First-principles data

According to DFT-HSE06, N on O's site next to Zr on Si's site in alpha-quartz SiO2 [P3221] (charge +2, spin 1/2, about C1 symmetry, nucleus: O with 1 N at 1.32 Å, 1 Si at 1.74 Å and 1 Zr at 2.89 Å, 1.32 Å from the atom with the most spin) has a ¹⁷O HFC principal value Aii (lowest in magnitude) of 17.2 MHz, a principal component of A(¹⁷O) with the second-largest magnitude of 20.8 MHz, a ¹⁷O principal hyperfine coupling constant (largest in magnitude) of -138 MHz and a core-polarisation term of the isotropic ¹⁷O HFCC of 42.1 MHz.

According to DFT-HSE06, Y replacing Zr paired with Y replacing Zr (YZr–YZr) in HfZrO4 [Pc] (polar orthorhombic phase, Hf and Zr in alternate (001) planes, charge -1, spin 1/2, about C1 symmetry, nucleus: O with 2 Hf at 2.10 to 2.17 Å, 1 O at 2.38 Å and 1 Y at 2.40 Å, with the most spin) (remark: this charge is never the stable one) has a ¹⁷O HFC principal value Aii (lowest in magnitude) of 55.3 MHz, a principal component of A(¹⁷O) with the second-largest magnitude of 56.7 MHz, a ¹⁷O principal hyperfine coupling constant (largest in magnitude) of -262 MHz and a core-polarisation term of the isotropic ¹⁷O HFCC of 90.6 MHz.

At the DFT-HSE06 level, Ag replacing In (AgIn) in bixbyite In2O3 (charge +1, spin 1/2, on the In site with 6 O at a mean 2.18 Å, about Ci symmetry, nucleus: O with 3 In at 2.14 to 2.20 Å and 1 Ag at 2.24 Å, 2.24 Å from the atom with the most spin, mean of 2 alike) shows a ¹⁷O HFC principal value Aii (lowest in magnitude) of -14.8 MHz, a principal component of A(¹⁷O) with the second-largest magnitude of -15.0 MHz, a ¹⁷O principal hyperfine coupling constant (largest in magnitude) of -140 MHz and a core-polarisation term of the isotropic ¹⁷O HFCC of 36.4 MHz.

At the DFT-HSE06 level, O replacing N paired with C replacing N (ON–CN) in wurtzite AlN (charge +1, spin 1/2, about C1 symmetry, nucleus: O with 4 Al at 1.93 to 1.96 Å, part of the defect, 3.13 Å from the atom with the most spin) shows a ¹⁷O HFC principal value Aii (lowest in magnitude) of 1.55 MHz, a principal component of A(¹⁷O) with the second-largest magnitude of 1.85 MHz, a ¹⁷O principal hyperfine coupling constant (largest in magnitude) of 1.88 MHz and a core-polarisation term of the isotropic ¹⁷O HFCC of -0.14 MHz.

According to DFT-HSE06, Hg replacing Mg (HgMg) in rock-salt MgO (charge -1, spin 1/2, about Oh symmetry, nucleus: O with 6 Mg at 2.08 to 2.13 Å, 4.74 Å from the atom with the most spin, mean of 24 alike) has a ¹⁷O HFC principal value Aii (lowest in magnitude) of -4.17 MHz, a principal component of A(¹⁷O) with the second-largest magnitude of -4.20 MHz, a ¹⁷O principal hyperfine coupling constant (largest in magnitude) of -4.79 MHz and a core-polarisation term of the isotropic ¹⁷O HFCC of 0.00 MHz.

According to DFT-HSE06, N on O's site next to Y on Ge's site in alpha-quartz GeO2 [P3121] (charge 0, spin 1, about C1 symmetry, nucleus: O with 2 Ge at 1.75 Å, 3.17 Å from the atom with the most spin) has a ¹⁷O HFC principal value Aii (lowest in magnitude) of -2.22 MHz, a principal component of A(¹⁷O) with the second-largest magnitude of -2.27 MHz, a ¹⁷O principal hyperfine coupling constant (largest in magnitude) of -4.93 MHz and a core-polarisation term of the isotropic ¹⁷O HFCC of 0.46 MHz.

According to DFT-HSE06, Ge replacing Y paired with Ca replacing Y (GeY–CaY) in cubic Y2O3 [Ia-3] (charge +2, spin 1, on the Y site with 6 O at a mean 2.28 Å and the Y site with 6 O at a mean 2.28 Å, about C1 symmetry, nucleus: O with 3 Y at 2.25 to 2.35 Å, 4.65 Å from the atom with the most spin) has a ¹⁷O HFC principal value Aii (lowest in magnitude) of 39.9 MHz, a principal component of A(¹⁷O) with the second-largest magnitude of 40.7 MHz, a ¹⁷O principal hyperfine coupling constant (largest in magnitude) of -144 MHz and a core-polarisation term of the isotropic ¹⁷O HFCC of 52.2 MHz.

At the DFT-HSE06 level, Si replacing Hf paired with Sc replacing Hf (SiHf–ScHf) in orthorhombic HfO2 [Pca21] (charge -2, spin 1/2, about C1 symmetry, nucleus: O with 1 Si at 1.69 Å, 1 Sc at 2.13 Å and 1 Hf at 2.17 Å, 1.69 Å from the atom with the most spin) (remark: the electron may be partly the host's own) shows a ¹⁷O HFC principal value Aii (lowest in magnitude) of -38.3 MHz, a principal component of A(¹⁷O) with the second-largest magnitude of -39.2 MHz, a ¹⁷O principal hyperfine coupling constant (largest in magnitude) of -64.9 MHz and a core-polarisation term of the isotropic ¹⁷O HFCC of 6.02 MHz.

According to DFT-HSE06, Sb on Hf's site in HfSiO4 [I41/amd] (charge 0, spin 1/2, about D2d symmetry, nucleus: O with 1 Si at 1.62 Å and 2 Hf at 2.11 to 2.27 Å, 4.54 Å from the atom with the most spin, mean of 4 alike) (remark: this charge is never the stable one) has a ¹⁷O HFC principal value Aii (lowest in magnitude) of -5.18 MHz, a principal component of A(¹⁷O) with the second-largest magnitude of -5.24 MHz, a ¹⁷O principal hyperfine coupling constant (largest in magnitude) of -10.7 MHz and a core-polarisation term of the isotropic ¹⁷O HFCC of 1.35 MHz.

At the DFT-HSE06 level, a native O interstitial paired with Ge replacing Zr (O_i–Ge_Zr) in m-ZrO2 (charge +1, spin 1/2, about C1 symmetry, nucleus: O with 4 Zr at 2.14 to 2.28 Å, 2.79 Å from the atom with the most spin) shows a ¹⁷O HFC principal value Aii (lowest in magnitude) of -1.47 MHz, a principal component of A(¹⁷O) with the second-largest magnitude of -1.54 MHz, a ¹⁷O principal hyperfine coupling constant (largest in magnitude) of -10.1 MHz and a core-polarisation term of the isotropic ¹⁷O HFCC of 2.17 MHz.

According to DFT-HSE06, Ge replacing Al paired with F replacing O (GeAl–FO) in α-Al2O3 [R-3c] (charge -1, spin 1/2, about C1 symmetry, nucleus: O with 3 Al at 1.79 to 1.88 Å, 2.65 Å from the atom with the most spin) (remark: this charge is never the stable one) has a ¹⁷O HFC principal value Aii (lowest in magnitude) of -32.7 MHz, a principal component of A(¹⁷O) with the second-largest magnitude of -32.7 MHz, a ¹⁷O principal hyperfine coupling constant (largest in magnitude) of -47.3 MHz and a core-polarisation term of the isotropic ¹⁷O HFCC of 3.25 MHz.

At the DFT-HSE06 level, a native O interstitial paired with Ti replacing Ga (O_i–Ti_Ga) in monoclinic Ga2O3 (charge 0, spin 1/2, on the Ga site with 6 O at a mean 2.00 Å, about C1 symmetry, nucleus: O with 1 Ti at 1.93 Å, 1 O at 1.97 Å and 1 Ga at 2.01 Å, part of the defect and with the most spin) (remark: this charge is never the stable one) shows a ¹⁷O HFC principal value Aii (lowest in magnitude) of 67.3 MHz, a principal component of A(¹⁷O) with the second-largest magnitude of 68.3 MHz, a ¹⁷O principal hyperfine coupling constant (largest in magnitude) of -242 MHz and a core-polarisation term of the isotropic ¹⁷O HFCC of 92.0 MHz.

At the DFT-HSE06 level, Au replacing Sn (AuSn) in rutile SnO2 (charge -1, spin 1, about D2h symmetry, nucleus: O with 2 Sn at 2.02 Å and 1 Au at 2.16 Å, 2.16 Å from the atom with the most spin, mean of 4 alike) (remark: the ground state is unsure) shows a ¹⁷O HFC principal value Aii (lowest in magnitude) of -35.2 MHz, a principal component of A(¹⁷O) with the second-largest magnitude of -35.6 MHz, a ¹⁷O principal hyperfine coupling constant (largest in magnitude) of -74.0 MHz and a core-polarisation term of the isotropic ¹⁷O HFCC of 10.1 MHz.

According to DFT-HSE06, Re replacing Zn (ReZn) in wurtzite ZnO [P63mc] (charge +3, spin 1, about C3v symmetry, nucleus: O with 1 Re at 2.00 Å and 3 Zn at 2.09 Å, 2.0 Å from the atom with the most spin) has a ¹⁷O HFC principal value Aii (lowest in magnitude) of 7.12 MHz, a principal component of A(¹⁷O) with the second-largest magnitude of -8.95 MHz, a ¹⁷O principal hyperfine coupling constant (largest in magnitude) of -8.95 MHz and a core-polarisation term of the isotropic ¹⁷O HFCC of 6.55 MHz.

At the DFT-HSE06 level, Cr replacing Ti (CrTi) in tetragonal SrTiO3 (charge 0, spin 1, about C1 symmetry, nucleus: O with 1 Ti at 1.92 Å, 1 Cr at 1.96 Å and 2 Sr at 2.68 to 2.69 Å, 1.96 Å from the atom with the most spin) (remark: some of the distortion may be the host's own) shows a ¹⁷O HFC principal value Aii (lowest in magnitude) of -0.02 MHz, a principal component of A(¹⁷O) with the second-largest magnitude of -0.64 MHz, a ¹⁷O principal hyperfine coupling constant (largest in magnitude) of 5.61 MHz and a core-polarisation term of the isotropic ¹⁷O HFCC of 1.27 MHz.

At the DFT-HSE06 level, Ge on Si's site next to O on C's site in 4H-SiC [P63mc] (4H polytype, charge +1, spin 1/2, on the hexagonal site of C and the quasi-cubic site of Si, about Cs symmetry, nucleus: O with 3 Si at 1.83 to 1.85 Å, part of the defect, 2.56 Å from the atom with the most spin) shows a ¹⁷O HFC principal value Aii (lowest in magnitude) of -178 MHz, a principal component of A(¹⁷O) with the second-largest magnitude of -179 MHz, a ¹⁷O principal hyperfine coupling constant (largest in magnitude) of -214 MHz and a core-polarisation term of the isotropic ¹⁷O HFCC of 6.64 MHz.